Simulation summary

| compound | space group | functional | result |
|---|---|---|---|
| rhombohedral AlMo<sub>3</sub>Nb<sub>3</sub>Si | R3, rhombohedral | r2SCAN | shear modulus 112 GPa; elastic modulus 286 GPa |
| hexagonal NSSc<sub>2</sub> | P6<sub>3</sub>/mmc, hexagonal | r2SCAN | E<sub>form</sub> -2.1 eV per atom |
| trigonal As<sub>4</sub>BaCs<sub>4</sub>O<sub>12</sub>Sr<sub>3</sub> | P3, trigonal | r2SCAN | E<sub>form</sub> -2.2 eV per atom |
| tetragonal C<sub>5</sub>F<sub>12</sub>Sr<sub>6</sub>V<sub>5</sub> | P-4m2, tetragonal | r2SCAN | magnetic moment per atom 0.0 μ_B/atom |